{"formula": "(101) surface of α-cristobalite SiO2 with 4.9 Q³ silanols/nm²", "case": "band of the rock of CH3 bonded to C (mixed with the rock of CH2 bonded to C and O; the highest in wavenumber of 3 such; 3 modes per cell) at the reacting site after the step O-H* + Hf(OEt)4 → O-Hf(OEt)3* + EtOH, 1.6 nm² supercell", "xc": "rev-vdW-DF2", "remark": "such values missed their lab check in r2SCAN+rVV10; the product may have lower forms", "harmonic wavenumber (intensity-weighted mean) [cm-1]": 1142}
{"formula": "otherwise H-covered Si(110)", "case": "band of the bend of SiH bonded to Ge and two Si (mixed with the bend of SiH bonded to three Si; 3 modes per cell) beside the reacting site before the step SiH2Cl2(g) → SiHCl2* + H* (at two bonded surface atoms (bare Ge and bare Ge)), 1.3 nm² cell", "xc": "rev-vdW-DF2", "harmonic wavenumber (intensity-weighted mean) [cm-1]": 604}
{"formula": "GaAs(110), with one OH on each top Ga and one H on each top As", "case": "gain peak (mostly the O-H stretch of OH bonded to Ga) in the infrared difference spectrum (after less before, reacting groups only, field normal to the surface, 20 cm-1 line width) of the step O-H* + SiMe3(NMe2) → O-SiMe3* + HNMe2, 1.4 nm² cell", "xc": "r2SCAN+rVV10", "remark": "the product may have lower forms", "harmonic wavenumber [cm-1]": 3727}
{"formula": "β-Si3N4(0001) surface terminated with 6.0 NH2 and 6.0 NH per nm²", "case": "band of the bend of CH bonded to two C and Ru (mixed with the C-C stretch of CH bonded to two C and Ru; the 3rd highest in wavenumber of 4 such; 2 modes per cell) at the reacting site after the step N-H* + RuCp2 → N-Ru(C5H5)* + CpH, 1.5 nm² supercell", "xc": "DFT-PBEsol", "remark": "such values missed their lab check in r2SCAN+rVV10; the product may have lower forms", "harmonic wavenumber (intensity-weighted mean) [cm-1]": 974}
{"formula": "amorphous InGaZnO4 with 6.9 OH/nm²", "case": "band of the Sn-O stretch of OH bonded to Sn (one mode per cell) at the reacting site after the step O-SnMe3* + H2O → O-SnMe2(OH)* + CH4 (earlier: SnMe4 binds at O-H and loses Me as CH4), 1.2 nm² supercell", "xc": "DFT-PBEsol", "remark": "such values missed their lab check in r2SCAN+rVV10; one small patch, and a learned potential made the glass; another conformer than in r2SCAN+rVV10; the product may have lower forms", "harmonic wavenumber [cm-1]": 582}
{"formula": "GaN", "case": "Sc_Ga-B_Ga complex, charge +1, Cs symmetry, local vibrational mode: the 6th highest of 8, in a phonon gap", "xc": "DFT (r2SCAN)", "remark": "its lab check passed, but had no case like this", "harmonic wavenumber [cm-1]": 440, "harmonic wavenumber (¹⁰B in place of ¹¹B at the defect's B) [cm-1]": 445}
{"formula": "4H-SiC", "sg": "No. 186", "case": "O_C-C_Si complex, 4H polytype, charge +1, Cs symmetry, local vibrational mode: the highest of 3, mostly of atoms other than the defect's C and O, in a phonon gap", "xc": "PBEsol at r2SCAN's lattice", "remark": "its lab check passed, but had no case like this", "harmonic wavenumber [cm-1]": 707}
{"formula": "hydroxylated m-HfO2(-111) surface (OH coverage: 2.3 nm⁻² terminal, 2.3 nm⁻² bridging)", "case": "gain peak (mostly the bend of CH bonded to two C and Hf; the 3rd highest in wavenumber of 4 such) in the infrared difference spectrum (after less before, reacting groups only, field normal to the surface, 20 cm-1 line width) of the step O-H* + HfCp2Cl2 → O-Hf(C5H5)2Cl* + HCl, 1.3 nm² supercell", "xc": "r2SCAN+rVV10", "remark": "such values missed their lab check in r2SCAN+rVV10; other bonds also changed, which the equation doesn't show; the product may have lower forms", "harmonic wavenumber [cm-1]": 1089}
{"formula": "2H-MoS2", "case": "O_S-F_S complex, 2H polytype, at the measured lattice, charge 0, Cs symmetry, local vibrational mode: the highest of 4", "xc": "DFT (r2SCAN)", "harmonic wavenumber [cm-1]": 538, "harmonic wavenumber (¹⁸O in place of ¹⁶O at the defect's O) [cm-1]": 515}
{"formula": "clean Ge(100)-p(2×2) with buckled dimers", "case": "band of the antisymmetric N-C stretch of CH3 bonded to N (mixed with the rock of CH3 bonded to N; the lower in wavenumber of 2 such; one mode per cell) at the reacting site after the step Hf(NMe2)4 → Hf(NMe2)3* + NMe2*, 1.3 nm² supercell", "xc": "r2SCAN+rVV10", "remark": "the product may have lower forms", "harmonic wavenumber [cm-1]": 1043, "harmonic wavenumber with D in place of H [cm-1]": 821}
{"formula": "bare α-Al2O3(0001)", "case": "band of the rock of CH3 bonded to Si (the higher in wavenumber of 2 such; 2 modes per cell) at the reacting site after the step SiMe2(NMe2)2 → SiMe2(NMe2)* + NMe2*, 1.4 nm² cell", "xc": "DFT-PBEsol", "remark": "such values missed their lab check in r2SCAN+rVV10; other bonds also changed, which the equation doesn't show; the product may have lower forms", "harmonic wavenumber (intensity-weighted mean) [cm-1]": 834}
{"formula": "A-La2O3", "case": "Si_La-Ge_La complex, charge 0, C1 but nearly Cs symmetry, local vibrational mode: the highest of 4 found about its light atoms, mainly a stretch of O-Si", "xc": "PBEsol at r2SCAN's lattice", "remark": "its lab check passed, but had no case like this", "harmonic wavenumber [cm-1]": 851}
{"formula": "adsorbate-free Ir(111)", "case": "band of the bend of IrH bonded to 9 Ir and Si (the higher in wavenumber of 2 such; one mode per cell) at the reacting site before the step SiH2Cl* → SiH2* + Cl* (earlier: SiH2Cl2 dissociates at its bond to Cl), 1.0 nm² supercell", "xc": "r2SCAN+rVV10", "remark": "such values missed their lab check in r2SCAN+rVV10; one H had left the Si atom beforehand, which the equation doesn't show", "harmonic wavenumber [cm-1]": 435, "harmonic wavenumber with D in place of H [cm-1]": 327}
{"formula": "clean Si0.5Ge0.5(001) (2 × 1)", "case": "band of the symmetric B-H stretch of BH2 bonded to Si (one mode per cell) at the reacting site after the step BH3(g) → BH2* + H* (at the two atoms of one dimer (bare Si and bare Si)), 2.5 nm² supercell", "xc": "r2SCAN+rVV10", "remark": "the product may have lower forms", "harmonic wavenumber [cm-1]": 2557, "anharmonic wavenumber (Morse estimate) [cm-1]": 2456, "harmonic wavenumber with D in place of H [cm-1]": 1849}
{"formula": "GaP", "case": "Si_Ga-Mg_Ga complex, charge 0, Cs symmetry, local vibrational mode: the highest of 4 found about its light atoms, mainly a stretch of P-Si", "xc": "PBEsol at r2SCAN's lattice", "harmonic wavenumber (64-site cell, one k-point) [cm-1]": 470}
{"formula": "adsorbate-free Ru(0001)", "case": "band of the C-O stretch of O bonded to C and Ru (2 modes per cell) at the reacting site after the step W(CO)5* → W(CO)4* + CO* (earlier: W(CO)6 dissociates at its bond to CO), 1.0 nm² supercell", "xc": "rev-vdW-DF2", "remark": "such values missed their lab check in r2SCAN+rVV10; the product may have lower forms", "harmonic wavenumber (intensity-weighted mean) [cm-1]": 1490}
{"formula": "zinc-blende InP", "sg": "F-43m", "case": "C on P's site next to O on P's site, charge 0, Cs symmetry, local vibrational mode: the 6th highest of 6, in a phonon gap", "xc": "DFT (r2SCAN)", "remark": "its lab check passed, but had no case like this; the structure may be metastable in r2SCAN", "harmonic wavenumber [cm-1]": 226, "harmonic wavenumber (¹⁸O in place of ¹⁶O at the defect's O) [cm-1]": 216}
{"formula": "bixbyite In2O3", "sg": "No. 206", "case": "Si_In-Al_In complex, charge +1, C1 symmetry, local vibrational mode: the 7th highest of 8 found about its light atoms, mostly of atoms other than the defect's Si and Al, in a phonon gap", "xc": "DFT (r2SCAN)", "remark": "its lab check passed, but had no case like this; the structure may be metastable in r2SCAN; the defect has a further local mode, which wasn't calculated", "harmonic wavenumber [cm-1]": 280}
{"formula": "adsorbate-free Mo(110)", "case": "band of the rock of CH3 bonded to O (2 modes per cell) at the reacting site before the step OMe* → O* + CH3* (earlier: OMe is adsorbed alone), 1.1 nm² supercell", "xc": "r2SCAN+rVV10", "remark": "such values missed their lab check in r2SCAN+rVV10", "harmonic wavenumber (intensity-weighted mean) [cm-1]": 1161, "harmonic wavenumber with D in place of H [cm-1]": 903}
{"formula": "AlN", "case": "O_N-O_N complex, charge -2, C1 symmetry, local vibrational mode: the only one, mainly a stretch of Al-O", "xc": "PBEsol at r2SCAN's lattice", "remark": "may lie within the host's longitudinal optical band", "harmonic wavenumber [cm-1]": 922}
{"formula": "rhombohedral AlLaO3", "sg": "No. 167", "case": "H_i-Si_Al complex, charge 0, C1 symmetry, local vibrational mode: the 3rd highest of 3", "xc": "PBEsol at r2SCAN's lattice", "remark": "may depend on the cell's size and k-points", "harmonic wavenumber [cm-1]": 1207}
{"formula": "cubic C", "sg": "No. 227", "case": "C_i-Ge_C complex, charge -1, Cs symmetry, local vibrational mode: the 2nd highest of 5 found about its light atoms", "xc": "PBEsol at r2SCAN's lattice", "remark": "the defect has a further local mode, which wasn't calculated", "harmonic wavenumber [cm-1]": 1613}